First-principles data

At the r2SCAN molecular dynamics level, the recoil ejection of F from the surface of clean W(110) surface after addition of 14.2 F/nm² (PKA: outermost F with 2 F–W bonds to the surface, E_PKA = 5.66 eV, direction: outward normal, cell: 0.85 nm², temperature: 0 K, one trajectory) shows a force on F at 7.38 fs (positive back toward the surface) of 3.32 eV/Å, a force on F at 16.2 fs (positive back toward the surface) of 2.67 eV/Å, a force on F at 25.38 fs (positive back toward the surface) of 1.82 eV/Å, a force on F at 39.2 fs (positive back toward the surface) of 0.75 eV/Å and a force on F at 55.61 fs (positive back toward the surface) of 0.38 eV/Å.
At the r2SCAN molecular dynamics level, the recoil ejection of F from the surface of initially bare TiN(100), then modified (N replaced by 3 F: 5.6 per nm²) (kick along the outward normal to the F atom, which has 3 F-Ti bonds to the surface and lies 2.81 Å below the highest atom, 0.71 nm² cell at 0 K, one trajectory after a recoil of 10.77 eV) shows a force on F at 5.21 fs (positive back toward the surface) of 2.01 eV/Å, a force on F at 10.69 fs (positive back toward the surface) of 3.24 eV/Å, a force on F at 15.65 fs (positive back toward the surface) of 3.91 eV/Å, a force on F at 22.46 fs (positive back toward the surface) of 3.14 eV/Å, a force on F at 30.44 fs (positive back toward the surface) of 1.69 eV/Å and a force on F at 37.9 fs (positive back toward the surface) of 0.93 eV/Å.
According to r2SCAN molecular dynamics, the recoil ejection of F from the surface of initially clean MgO(100) in which O is replaced by 2 F, 5.7 per square nanometre (PKA: outermost F with 3 F–Mg bonds to the surface, E_PKA = 10.26 eV, direction: outward normal, cell: 1.41 nm², temperature: 0 K, one trajectory) (remark: the fragment may still share charge with the slab where its flight was stopped) has a force on F at 5.31 fs (positive back toward the surface) of 1.18 eV/Å, a force on F at 10.78 fs (positive back toward the surface) of 2.22 eV/Å, a force on F at 15.6 fs (positive back toward the surface) of 2.53 eV/Å, a force on F at 21.82 fs (positive back toward the surface) of 2.54 eV/Å, a force on F at 28.63 fs (positive back toward the surface) of 2.15 eV/Å and a force on F at 34.81 fs (positive back toward the surface) of 1.86 eV/Å.
At the r2SCAN molecular dynamics level, the recoil ejection of F from the surface of rearranged form of amorphous SiO2 with free OH, then modified (added HF: 0.7 per nm²) (kick along the outward normal to the F atom, which has 1 F-Si bond to the surface and is outermost, 1.45 nm² cell at 0 K, one trajectory after a recoil of 8.694 eV) (remark: a learned potential made the glass) shows a force on F at 5.97 fs (positive back toward the surface) of 4.81 eV/Å, a force on F at 13.03 fs (positive back toward the surface) of 3.85 eV/Å, a force on F at 21.64 fs (positive back toward the surface) of 2.30 eV/Å, a force on F at 30.64 fs (positive back toward the surface) of 1.20 eV/Å, a force on F at 42.64 fs (positive back toward the surface) of 0.60 eV/Å and a force on F at 54.64 fs (positive back toward the surface) of 0.29 eV/Å.